DFT results

| crystal | symmetry | system | functional | remark | result |
|---|---|---|---|---|---|
| the gas-phase dissociative electron attachment e⁻ + Sn(SiH3)3 → Sn(SiH3)2 + SiH3⁻ | - | - | r2SCAN-D4//ωB97X-D3(BJ) | not checked against measurements | thermochemical threshold energy at 0 K 0.71 eV |
| initially bare Ge(100), with buckled dimers (p(2×2)), after adsorbing 1.6 N per nm² | - | reaction N(g) → N(surface), 1.28 nm² cell | HSE06//r2SCAN+rVV10 | r2SCAN+rVV10 missed its lab check on metals; a rebuilt layer, which a real surface needn't reach | mean reaction energy (from zero up to this coverage) -4.47 eV |
| the transition state of the gas-phase protolysis Ru(EtCp)(dmpd) + CH3OH → Ru(CH3O)(EtCp) + Hdmpd | - | singlet path; Hdmpd: 2,4-dimethyl-1,3-pentadiene, dmpd: 2,4-dimethylpentadienyl | ωB97X-D3(BJ) | - | H-C distance (forming bond) 1.35 Å; H-C Mayer bond order (forming bond) 0.57 |
| Ga₂O₃ in the amorphous state | - | Ga atom (bonded to 6 O; to 5 O without the defect; 3.89 Å from the defect) at an O vacancy holding one H (charge -1; as H on metal; the missing O was bonded to 3 Ga; nearest metals Ga at 1.7 Å, Ga at 1.9 Å, Ga at 2.3 Å, Ga at 3.4 Å and Ga at 3.6 Å) | HSE06 on r2SCAN geometries | such values missed their lab check; a learned potential made the glass; metals trap two of the electrons, and in HSE06 such forms are almost never as stable as charge +1 | quadrupole coupling C_Q of ⁷¹Ga 6.4 MHz |
| gaseous Hacac⁺ | - | doublet, cation of: acetylacetone (enol) | ωB97X-D3(BJ) | - | least positive Hirshfeld charge on one CH3 group 0.19 e; most positive Hirshfeld charge on one CH3 group 0.22 e; least positive Hirshfeld charge on one C atom that bears no H 0.19 e; most positive Hirshfeld charge on one C atom that bears no H 0.22 e; Hirshfeld charge on the OH group 0.13 e; Hirshfeld charge on the CH group 0.18 e |
| the aqueous cleavage of the Si-O bond of SiF3-OSi(OH)3 (a cluster model of SiO2) by NH2O⁻ | - | 3 further explicit waters, etchant at 1 mol/L, associative path | B3LYP-D4/C-PCM | this method missed its lab check | Gibbs energy rise at 25 °C (between the two points that set ωB97M-V's barrier) 63.8 kJ/mol |
| InGaZnO₄ in the amorphous state | - | one H2O molecule, most stable site in a single supercell, center 2.33 Å from the nearest unperturbed host atom, shortest guest–host distance d(H–O) = 1.48 Å | PBE0-D3(BJ) on r2SCAN+rVV10 geometries | not checked against measurements; a learned potential made the glass; bonds of the glass change; for the intact gas, which may also react with the glass | solution energy (from the free gas, negative if bound) -1.08 eV |
| first transition state in the aqueous oxidation of the Si-H bond of Si(OSiH3)3-H (a cluster model of silicon's native oxide) by peracetic acid with HF | - | 3 further explicit waters, etchant at 1 mol/L, its parts already together, multistep oxidation; at this point: Si-O forms and H transfer | ωB97M-V/SMD//B3LYP-D4 | - | Si-H Wiberg bond order (bond to the leaving group) 0.81; intrinsic atomic orbital charge on the central Si 1.62 e; intrinsic atomic orbital charge on the leaving H -0.21 e; Si-O Wiberg bond order (forming bond) 0.29 |
| clean m-HfO₂(-111) | - | Hf atom (bonded to 4 N, and to 2 O of the surface) of intact adsorbed Hf(NMe2)4, surface coverage 0.76 nm⁻² | r2SCAN on r2SCAN+rVV10 geometries | - | Bader charge of Hf (ground state) 2.48 e; Bader charge of Hf (with the core hole, counting its charge) 2.51 e; adsorbate's gain of Bader electrons with the core hole (which overstates the charge transfer) 0.27 |
| F⁺ elimination from TaF₃⁺ in vacuum to yield TaF₂ | - | - | ωB97M-V//ωB97X-D3(BJ) | not checked against measurements; a ground state's spin is unsure | dissociation energy at 0 K 15.85 eV |
| reaction 3 Ir(C2H4)2Cp(g) + 5 SiH4(g) → Ir3Si5(s) + 3 CpH(g) + 6 C2H4(g) + 17/2 H2(g) | - | - | RPBE//rev-vdW-DF2 | this method missed its lab check, putting depositions too far uphill | electronic reaction energy -5.83 eV; reaction free energy with each gas at 1 bar (200 °C) -12.10 eV; reaction free energy with each gas at 1 bar (300 °C) -13.32 eV; reaction free energy with each gas at 1 bar (400 °C) -14.55 eV |
| defective monoclinic ZrO₂ (P21/c) containing non-charge-compensated O vacancies, 3.12% of O sites | - | lattice-matched to the (111) plane of the polar phase at +2% biaxial strain, in its own lowest-energy orientation, Zr₃₂O₆₂ supercell | HSE06 on r2SCAN+rVV10 geometries | not checked against measurements | calculated band gap (counting any defect levels) 1.6 eV |
| nickel disilicide | Fm-3m, #225 | randomly placed P atoms on Si sites, 18% of Si sites, equivalent to 12.1 per 100 total lattice sites | r2SCAN on PBEsol geometries | - | rough share of the projected density of states at the Fermi level (on Ni) 63 %; rough share of the projected density of states at the Fermi level (on Si) 27 %; rough share of the projected density of states at the Fermi level (on P) 10 % |
| isolated K atom on defective free-standing ML 1T-SnS₂ (one V_S, upper S sublayer) | - | binding site reached from above, in-plane periodic sheet, 47 atoms per cell excluding the adatom | r2SCAN+rVV10 | - | highest filled level relative to the vacuum (on the atom's side) -4.72 eV; lowest empty level relative to the vacuum (on the atom's side) -4.39 eV |
| the aqueous cleavage of the Ge-Ge bond of Ge(GeH3)3-GeH3 (a cluster model of germanium) by water | - | 3 further explicit waters, in pure water, direct path with no adduct | PBE0-D3(BJ)/SMD//B3LYP-D4 | this method missed its lab check; rough, as its top isn't a saddle; ωB97M-V's barriers for Ge and SiGe are far above those from measured etch rates | Gibbs energy barrier at 25 °C (largest rise from the reactants or any minimum reached first) 187.8 kJ/mol; log10 of the Eyring rate per bond in s⁻¹ (25 °C, in pure water) -20.1 |
| the third transition state in the aqueous cleavage of the Si-O bond of SiF3-OSiH3 (a cluster model of SiO2) by H2SO4 | - | 3 further explicit waters, etchant at 1 mol/L, its parts already together, associative path; at this point: Si-O breaks | B3LYP-D4/C-PCM | - | Si-O distance (bond to the leaving group) 2.310 Å; magnitude of the imaginary frequency 136 cm-1 |